Crystal, System, Theory, Remark, Result
Ar + La system (two neutral atoms in free space), "pair energy minus the sum of the isolated-atom energies, lowest state found", scalar-relativistic MP2, not checked against measurements, interaction energy (0.4 Å apart) 3199.5 eV; interaction energy (0.45 Å apart) 2333.8 eV; interaction energy (0.5 Å apart) 1742.7 eV; interaction energy (0.6 Å apart) 995.0 eV; interaction energy (0.7 Å apart) 603.1 eV; interaction energy (0.8 Å apart) 390.4 eV
F + Ne system (two neutral atoms in free space), "pair energy minus the sum of the isolated-atom energies, lowest state found", scalar-relativistic Hartree-Fock, not checked against measurements, interaction energy (2.2 Å apart) 0.122 eV; interaction energy (2.4 Å apart) 0.048 eV